Simulation summary

compound, space group, system, theory, remark, result
Ba3Br2Fe2O5, "I213, #199", "F(O) (4-fold site), 1 in every 10 substituted", r2SCAN+rVV10, "not the ground state; doubtful: the run may have ended in a false, metastable or unconverged electronic or spin state", computed occupied-unoccupied gap 0.000 eV
Ba3MnNb2O9 (barium manganese niobate), "P-3m1, #164", "V(Nb)⁰, 30-atom host supercell", HSE06, -, computed occupied-unoccupied gap 1.543 eV; net spin magnetization integrated over the cell 5 μ_B; maximum atom-resolved spin moment 2.972 μ_B
Cs3O4Re, "Imm2, #44", -, HSEsol, -, computed occupied-unoccupied gap 2.978 eV
ordered InAs0.75Sb0.25, "Pmm2, #25", "Sn(As) (site 2 of 2), 1 in every 12 substituted", LDA, -, computed occupied-unoccupied gap 0.000 eV